First-principles data

Crystal	Case	Method	Remark	C 1s photoelectron binding-energy shift ΔE$_{b}$, taking C bonded to 3 H and Al in gaseous (CH3)3Al as zero [eV]
bare GaAs (110) substrate	C atom (in CH3; bonded to 3 H, and to Ga of the surface) of the adsorbed product of the step AlMe3 → AlMe2* + Me*, at a coverage of 0.74/nm²	PBEsol ΔSCF on r2SCAN+rVV10 geometries	not checked against measurements; the product may have lower forms	-1.51